Compound	Space group	Case	Theory	Remark	Result
ferroelectric orthorhombic HfO2	-	C substituting for O, ground-state configuration in each charge state	DD-r2SCAN	not checked against measurements	relaxation volume in charge state +1 with the Fermi level at the valence band maximum 3.5 Å³; relaxation volume in charge state +1 with the Fermi level at the conduction band minimum 5.3 Å³
InGaZnO4	No. 10	N interstitial defect, no cation disorder, lowest-energy geometry found on the diffusion pathway	PBEsol	a rival form or path lies close; not checked against measurements	relaxation volume in charge state +3 with the Fermi level at the valence band maximum 24.4 Å³; relaxation volume in charge state +3 with the Fermi level at the conduction band minimum 34.3 Å³